Calculated properties

V3Ag [Pm-3m], at 5 GPa | r2SCAN | density of states within about 0.2 eV of the Fermi level 1.598 states/eV per atom | mean Fermi velocity 2.465 10⁵ m/s